## Li2CaUCl8 in P-1, No. 2
r2SCAN+U results
magnetic moment: 0.2 μB/atom

## Cs2CaZn3F12 in R-3m
r²SCAN results
magnetic moment: 0.1 μB/atom

## C14H14Cl2FeN3O3 in P-1
r2SCAN+rVV10 results
magnetic moment: 0.0 μB/atom

## MgVB4 in Immm, No. 71
r²SCAN results
magnetic moment: 0.0 μB/atom